Simulation summary

4H-silicon carbide, (Mg_{Si}–Vac_{C}) defect complex, 4H structure, net charge -1, Cs-symmetric geometry by DFT-r2SCAN -> ⟨d(Mg–C)⟩ over 3 C neighbors of the defect Mg 2.103 Å, net integrated spin magnetization 1 μB